Computed values

tetradymite-type Sb₂SeTe₂, +3% axial strain along [112̄0] at fixed cross-section by PET-MAD-S 1.6+D3(BJ) (machine-learned potential) => E(ε) − E(0) 5.778 meV/atom, tension-positive uniaxial stress 1.906 GPa
In₅BN₄P₂ (P3m1), (0001) biaxial strain, ε = -1% by SevenNet-0+D3(BJ) (machine-learned potential) => E(ε) − E(0) 1.389 meV/atom, direction-averaged in-plane stress σip (positive for tension) -1.334 GPa
In₂Ga₂NAs₃ (Pm), +1% equibiaxial strain in (100), other strain components zero by DFT-LDA => E(ε) − E(0) 2.307 meV/atom, direction-averaged in-plane stress σip (positive for tension) 1.691 GPa
SnBiSbTe4, sheet, -1.5% biaxial strain in its plane by PET-OMAD-S (machine-learned potential) => E(ε) − E(0) 2.230 meV/atom, average in-plane stress (tensile positive) -1.070 N/m
NaCl-type LiI, -3% equibiaxial strain in (001), other strain components zero by MACE-MPA-0+D3(BJ) (machine-learned potential) => E(ε) − E(0) 9.068 meV/atom, direction-averaged in-plane stress σip (positive for tension) -2.080 GPa
B2NP (R3m), -1% biaxial strain in the (0001) plane by GGA-PBE => E(ε) − E(0) 2.994 meV/atom, direction-averaged in-plane stress σip (positive for tension) -5.293 GPa
potassium tin selenide K₂Sn₂Se₅ (C2/c), (010) biaxial strain, ε = -1% by PET-OMat-S (machine-learned potential) => E(ε) − E(0) 0.761 meV/atom, direction-averaged in-plane stress σip (positive for tension) -0.393 GPa
zinc blende InP, uniaxial strain ε = +1.5% along [110] by GFN1-xTB (tight binding) => E(ε) − E(0) 1.325 meV/atom, tension-positive uniaxial stress 1.070 GPa
Sr₅Bi₃ intermetallic (P6₃/mcm), uniaxial strain ε = +0.75% along [112̄0] by PET-OMat-S (machine-learned potential) => E(ε) − E(0) 0.394 meV/atom, tension-positive uniaxial stress 0.433 GPa
BaSb₂O₆ (P3̄1m), (0001) biaxial strain, ε = +2.4% by PW91 => E(ε) − E(0) 13.28 meV/atom, direction-averaged in-plane stress σip (positive for tension) 5.170 GPa
Al₃P₂As (P3m1), (0001) biaxial strain, ε = -2.4% by MACE-MPA-0 (machine-learned potential) => E(ε) − E(0) 14.79 meV/atom, direction-averaged in-plane stress σip (positive for tension) -4.695 GPa
PtCu₅ intermetallic (C2/m), uniaxial strain ε = -0.5% along [001] by PET-OMAD-S (machine-learned potential) => E(ε) − E(0) 0.100 meV/atom, tension-positive uniaxial stress -0.534 GPa